We ran r²SCAN on S diffusion along the Σ11 (113)[1-10] symmetric tilt grain boundary in fcc Cu (remark: this method missed its lab check) and found that its Em of the substitutional S–Cu vacancy pair along [1-10] is 0.80 eV, its Em of the substitutional S–Cu vacancy pair along [33-2] is 1.01 eV, its migration energy of the S interstitial or interstitialcy along [1-10] is 1.12 eV and its migration energy of the S interstitial or interstitialcy along [33-2] is 1.48 eV.